rhombohedral K4CdAs2 [R-3m, no. 166] | r2SCAN+rVV10 (remark: without LO-TO splitting) | top zone-centre optical mode: 261 1/cm
BaFeSi4O10 [P21212] | r2SCAN+U (remark: without LO-TO splitting) | top zone-centre optical mode: 1177 1/cm
RbGaCl4 [Pnma] | r2SCAN+rVV10 (remark: has imaginary modes; without LO-TO splitting) | top zone-centre optical mode: 400 1/cm
monoclinic BaCuAs2O7 [P21/c, no. 14] | r2SCAN (remark: without LO-TO splitting) | top zone-centre optical mode: 911 1/cm